Q: What does r²SCAN on HSE06 geometries give for Mo on Zn's site in wurtzite ZnO (space group P63mc) (charge +2, spin 1, about C3v symmetry, nucleus: O with 4 Zn at 1.92 to 1.99 Å, 4.35 Å from the atom with the most spin, mean of 6 alike) (remark: in a test radical the isotropic part was over 25% off the all-electron value)?
A: The ¹⁷O isotropic hyperfine coupling constant is -1.38 MHz and the anisotropic ¹⁷O hyperfine coupling constant b (A∥ = a + 2b) is -0.27 MHz.